DFT results

Formula & Symmetry & Case & Theory & Electron affinity [eV] \\
\hline
NaSr$_3$SbO$_6$ & R$\bar{3}$c & (10$\bar{1}$1) slab, top layer half a plane of NaSr, then O, from the bulk band edges & HSE06 hybrid DFT & 0.46 \\
ordered Ga$_{0.25}$Al$_{0.75}$N & Pm & (010) slab, top layer Al$_2$N$_2$, then GaAlN$_2$, from the bulk band edges & HSE06 hybrid DFT & 1.69 \\
Ag$_2$CO$_3$ & P2$_1$/m & (10$\bar{1}$) slab, top layer 2 O, then C, from the bulk band edges & r2SCAN meta-GGA & 4.35 \\
magnesium zinc oxide (MgZn$_2$O$_3$) & Cc & (010) slab, top layer Zn$_2$O$_2$, then MgZnO$_2$, from the bulk band edges & HSE06 hybrid DFT & 4.00 \\
cesium tungsten chloride (CsWCl$_6$) & C2/c & (111) slab, top layer Cl, then Cl, Cl, Cl and Cs, from the bulk band edges & HSE06 hybrid DFT & 5.19 \\
calcium palladium titanium oxide (CaPd$_3$Ti$_4$O$_{12}$) & Im$\bar{3}$ & (310) slab, top layer 2 Pd (out of Pd$_2$Ti$_2$), then 3 O, from the bulk band edges & HSE06 hybrid DFT & 4.11 \\
Cd2OSe & I-42d & (101) surface, ending in half a plane of Cd over Se, from the bulk band edges & r2SCAN meta-GGA & 5.55 \\
Ba2Al2S5 & C2/c & (110) surface, ending in BaAl over 2 S, from the bulk band edges & r2SCAN+rVV10 & 1.11 \\